First-principles data

Task: estimate the DFT-HSE06 result for the (101) surface of CuInTe2 (space group I-42d) (ending in Te over In, from the bulk band edges).
Answer: ionization energy 5.18 eV

Q: What does DFT-r2SCAN give for the (10-1) surface of CaBiCuS3 (space group P21/m) (ending in Ca over S, from the bulk band edges)?
A: The ionization energy is 3.32 eV.